Calculated properties

| crystal | symmetry | system | theory | lowest zone-center optical phonon frequency (negative if imaginary) [cm-1] |
|---|---|---|---|---|
| NbAs (niobium arsenide) | I4_1md | lattice fixed to that of NbP | DFT (PBEsol) | 164.5 |